Calculated properties

- 4H-carborundum in P6₃mc, Mg_{Si}-N_{C} pair, in its lowest form at each charge: DD-r2SCAN (remark: not checked against measurements) lowest principal value of the force dipole tensor at defect charge q = +1, Fermi level at the top of the valence band (positive when it dilates the crystal) -0.6 eV, intermediate principal value of the elastic dipole tensor (positive = expansive) for charge state +1, Fermi level at the VBM 5.4 eV, P_1 in the +1 charge state for E_F = E_v (elastic dipole principal values ordered P_1 ≥ P_2 ≥ P_3, positive for dilatation of the crystal) 13.9 eV
- amorphous mixed oxide of indium, gallium and zinc in the atomic proportions 3:2:1, O atom (neighbours Ga at 1.85 Å (which has 4 O), In at 2.15 Å (5 O), In at 2.28 Å (6 O)), defect-free, quenched sample 6, 1 eV broadening, energy scale calibrated to ZnO's measured peak: r2SCAN with a full core hole (remark: such values missed their lab check; a learned potential made the glass) O K-edge onset energy (σ = 0.25 Mb) 531.63 eV, E_centroid (O K-edge XAS, 528–548 eV) 538.23 eV, energy of the 1st of 2 peaks in the oxygen K-edge X-ray absorption spectrum 533.3 eV, absorption peak position E_peak at the O K edge (peak 2 of 2) 536.5 eV
- O₂ interstitial in melt-quenched amorphous InGaZnO₄ (quench rate: 270 K/ps), mean over sites beside voids: HSE06 (remark: a learned potential made the glass; not checked against measurements; it may sooner change its charge at most sites; a lower hop is often missed; one hop doesn't show how mobile it is) barrier height of the easiest single hop of O₂ to a new site, charge state 0 1.60 eV
- [Sc(C₆H₅O₇)(H₂O)₄](aq), distorted pentagonal bipyramidal, singlet, ligand bound by 1 alcohol O and 2 carboxyl O, protonated at carboxyl O; ligand, in any protonation state: citrate: ωB97M-V/SMD//B3LYP-D4 with no outer waters HOMO energy level (E_HOMO) -9.557 eV, E(LUMO) (may correspond to a diffuse state) 0.488 eV, implicit-solvent free energy of solvation -354.1 kJ/mol, dipole moment 27.58 D
- amorphous Ga-Zn oxide (Ga:Zn = 5:1), O atom (bonded to 3 Ga; 2.64 Å from the defect) at interstitial H (charge +1; as a hydroxyl; nearest metals Ga at 2.4 Å, Ga at 2.5 Å, Ga at 2.5 Å, Zn at 3.0 Å and Ga at 3.1 Å): r2SCAN (remark: not checked against measurements; a learned potential made the glass; without the cell's charged background, about 0.2 eV higher per unit of positive charge; with the core hole its sign may differ) initial-state ΔBE(O 1s) vs. the O mean in the defect-free film 0.72 eV, initial-state O 1s core-level shift (CLS) from the same atom's binding energy in the pristine structure 0.20 eV
- wurtzite aluminium nitride in P6₃mc, Si_{Al}-Zr_{Al} pair, charge 0, spin 1, about C1 symmetry, nucleus: Al with 4 N at 1.84 to 1.90 Å, 3.22 Å from the atom with the most spin: DD-PBE0 on HSE06 geometries (remark: the isotropic part lacks core polarization) ²⁷Al isotropic hyperfine coupling constant 11.4 MHz, ²⁷Al anisotropic hyperfine constant b (A∥ = a + 2b) 0.78 MHz
- alpha-aluminum(III) oxide, Sc_{Al} defect, charge -1, spin 1/2, about C1 symmetry, nucleus: O with 4 Al at 1.85 to 1.98 Å, 3.31 Å from the atom with the most spin: HSE06 Fermi contact hyperfine coupling a_iso of ¹⁷O -16.3 MHz, ¹⁷O anisotropic HFCC A_aniso (A∥ = A_iso + 2A_aniso) -1.09 MHz, ¹⁷O C_Q 2.31 MHz, η_Q 0.40, N↑ − N↓ in the atom's Voronoi cell 0.020 electrons, PAW-sphere s spin population of the atom 0.002 electrons
- transition state of the gas-phase silylation Pt(acac)2 + SiH2Cl2 → Pt(SiHCl2)(acac) + Hacac, singlet path, step 2 of 2; Hacac: acetylacetone (enol), acac: acetylacetonate: ωB97X-D3(BJ) d(H–O) for the bond formed by the reaction 1.88 Å, hydrogen-oxygen bond order from Mayer analysis for the bond that the reaction forms 0.05
- CH₂CH₂OH adsorbed on the (111) surface of Rh precovered with 2.5 Me-amd per nm², 1.57 nm² cell, Me-amd: N,N'-dimethylacetamidinate: rev-vdW-DF2 (remark: this method missed its lab check on clean surfaces; the clean surface's cell may differ in width) E_ads − E_ads(clean surface), positive if weaker 0.13 eV
- HfN in Fm-3m, dissolved V, rich limits set by the pure elements or spontaneous vacancies, ignoring other compounds: RPBE on r2SCAN geometries (remark: not checked against measurements) Q_int (equilibrium, Hf-rich, from the most stable site) 8.03 eV, Q_int (equilibrium, N-rich, from the most stable site) 8.80 eV
- diamond cubic elemental silicon in Fd3̄m, Ga_{Si}-Crᵢ pair, charge 0, spin 5/2, about C3v symmetry, nucleus: Si with 4 Si at 2.35 to 2.36 Å, 4.55 Å from the atom with the most spin, mean of 3 alike: r2SCAN on HSE06 geometries (remark: the isotropic part lacks core polarization) isotropic part of the ²⁹Si hyperfine tensor -3.37 MHz, A_dip(²⁹Si) (A∥ = A_iso + 2A_dip) -0.16 MHz
- HfO2 in Pca21, Sr on Hf's site next to Sr on Hf's site, charge 0, spin 1, about C1 symmetry, nucleus: O with 2 Hf at 2.02 to 2.07 Å, 1 O at 2.23 Å and 1 Sr at 2.57 Å, 3.14 Å from the atom with the most spin: HSE06 (remark: the electron may be partly the host's own) N_p↑ − N_p↓ in the atom's PAW sphere 0.432 electrons